DFT results

We ran r²SCAN+rVV10 on Cu2ZnSiTeS3 [Cm] and found that its net magnetic moment is 0.00 μB per atom.